DFT results

| compound | symmetry | case | method | result | observed |
|---|---|---|---|---|---|
| BeZnO2 | P3m1 | (11-20) surface, 4.5 Å film | PBE | computed Eg (direct) 2.684 eV | - |
| WMoSe2Te2 | P-6m2, no. 187 | substitutional antimony impurity at the tellurium site, dopant: Sb, 25% | rev-vdW-DF2 | unit-cell edge length a 3.375 Å; lattice constant c 13.75 Å; mean dopant–neighbour distance over the 3 closest atoms 2.859 Å; relative change in volume per atom -1.027 % | - |
| C49 TiSi2 | Cmcm | - | r2SCAN | formation energy -0.55 eV/atom | TiSi2 (Fddd): formation enthalpy = -42.9 kcal/mol (298 K) |
| SiC | P3m1, no. 156 | substitutional phosphorus impurity at the silicon site (site 2 of 5), 1 of 20 replaced | PBEsol | unit-cell edge length a 3.078 Å; lattice constant c 12.56 Å; mean dopant–neighbour distance over the 4 closest atoms 1.835 Å; relative change in volume per atom -0.486 % | - |
| Ge2SnN4 | Pm, no. 6 | - | PBE | electron effective mass m* 0.17 m₀ | - |
| Bi3SbTe6 | Pm | - | PET-MAD-S 1.6+D3(BJ) (machine-learned potential) | V/N 34.5 A^3/atom | - |
| In3NPAs | P3m1, no. 156 | - | PBEsol | electronic DOS in a window of about ±0.4 eV centered on the Fermi energy 0.115 states/eV per atom | - |
| BiSbTe3 | P2/m, no. 10 | two-dimensional structure, 1-layer slab | LDA | computed energy gap 0.86 eV | - |